Crystal; Space group; Theory; Bulk modulus K [GPa]; experimental value
MgCd2Cl6; P-31m; PBE+D3(BJ); 21; -
trigonal SnTlCsF6; P3m1, No. 156; DFT-PBE; 9; -
triclinic InAlP6O18; P1, No. 1; MACE-MPA-0 (machine-learned potential); 57; -
hexagonal AlScY2O6; P-6m2, No. 187; DFT-PBEsol; 171; -
monoclinic Ag4KCsCl4IBr; Pm, No. 6; DFT-PBEsol; 10; -
sphalerite (ZnS); -; SevenNet-0 (machine-learned potential); 71; bulk modulus = 76.6 GPa (β)
rhombohedral SnZn2SiO6; R3, No. 146; SevenNet-l3i5+D3(BJ) (machine-learned potential); 157; -
rock salt SnTe; -; PET-MAD-S 1.6 (machine-learned potential); 38; bulk modulus = 45.7 GPa (cubic, single crystal, 80 K, from single-crystal elastic constants)
AlGaSb2; P3m1; DFT-PBEsol; 53; -
trigonal WZrC; P3m1, No. 156; PET-MAD-S 1.6 (machine-learned potential); 209; -
tetragonal Pb2SnLa; P4/mmm, No. 123; DFT-PBE; 50; -
cubic Ag3V; Pm-3m, No. 221; MACE-MPA-0 (machine-learned potential); 73; -
orthorhombic ordered ZnSe0.2Te0.8; Imm2, No. 44; PET-OMat-S (machine-learned potential); 44; -
orthorhombic AlGaIn2As4; Pmm2, No. 25; DFT-PBE; 54; -
Fe3InC; Pm-3m; SevenNet-l3i5 (machine-learned potential); 257; -
tetragonal WGeSi; I4mm, No. 107; DFT-PBEsol; 217; -